alpha-Al2O3 (space group R-3c), Ca on Al's site next to Zn on Al's site, charge -1, spin 1/2, about C1 symmetry, nucleus: Al with 6 O at 1.85 to 1.98 Å, 1.85 Å from the atom with the most spin | PBEsol on HSE06 geometries | e²qQ/h of ²⁷Al: -2.53 MHz | spin density integrated over the atom's Voronoi cell: -0.003 electrons
wurtzite AlN, C_N–Sc_Al center, charge 0, spin 1/2, about C3v symmetry, nucleus: Al with 4 N at 1.88 to 1.89 Å, 4.24 Å from the atom with the most spin, mean of 6 alike | DD-PBE0 on HSE06 geometries | e²qQ/h of ²⁷Al: 1.40 MHz | spin density integrated over the atom's Voronoi cell: 0.002 electrons
hexagonal BN, Al_B–C_B center, at the measured lattice, charge 0, spin 1/2, about C1 symmetry, nucleus: Al with 4 N at 1.75 to 2.09 Å, part of the defect, 2.72 Å from the atom with the most spin | PBEsol on HSE06 geometries | e²qQ/h of ²⁷Al: 17.3 MHz | spin density integrated over the atom's Voronoi cell: 0.025 electrons
bixbyite In₂O₃, Al_In–N_O center, charge 0, spin 1/2, on the In site with 6 O at a mean 2.18 Å, about C1 symmetry, nucleus: Al with 5 O at 1.96 to 2.02 Å and 1 N at 2.01 Å, part of the defect, 2.01 Å from the atom with the most spin | HSE06 | e²qQ/h of ²⁷Al: -5.95 MHz | ηQ: 0.68 | spin density integrated over the atom's Voronoi cell: -0.006 electrons | Ns↑ − Ns↓ in the atom's PAW sphere: -0.003 electrons | l = 1 component of the spin population in the atom's PAW sphere: -0.004 electrons | d-orbital spin population in the atom's PAW sphere: -0.001 electrons
HfSiO4 (space group I41/amd), Al on Si's site next to interstitial H, charge -1, spin 1/2, about C1 symmetry, nucleus: Al with 4 O at 1.73 to 1.75 Å and 1 H at 1.93 Å, part of the defect, 1.93 Å from the atom with the most spin | HSE06 (remark: this charge is never the stable one) | e²qQ/h of ²⁷Al: -9.01 MHz | ηQ: 0.27 | spin density integrated over the atom's Voronoi cell: 0.003 electrons | Ns↑ − Ns↓ in the atom's PAW sphere: -0.003 electrons | l = 1 component of the spin population in the atom's PAW sphere: -0.001 electrons | d-orbital spin population in the atom's PAW sphere: 0.005 electrons
A-La₂O₃, Al_La–Oᵢ center, charge +1, spin 1/2, about C1 symmetry, nucleus: Al with 4 O at 1.80 to 1.84 Å, part of the defect, 2.33 Å from the atom with the most spin | HSE06 | e²qQ/h of ²⁷Al: 8.75 MHz | ηQ: 0.15 | spin density integrated over the atom's Voronoi cell: -0.005 electrons | Ns↑ − Ns↓ in the atom's PAW sphere: -0.001 electrons | l = 1 component of the spin population in the atom's PAW sphere: -0.002 electrons | d-orbital spin population in the atom's PAW sphere: -0.001 electrons
HfZrO₄ (space group Pc), Al_Zr–Hᵢ center, polar orthorhombic phase, Hf and Zr in alternate (001) planes, charge +1, spin 1/2, about C1 symmetry, nucleus: Al with 5 O at 1.85 to 1.97 Å and 1 H at 2.13 Å, part of the defect, 2.52 Å from the atom with the most spin | DD-PBE0 on HSE06 geometries (remark: a lower, rearranged state exists) | e²qQ/h of ²⁷Al: 5.37 MHz | spin density integrated over the atom's Voronoi cell: 0.000 electrons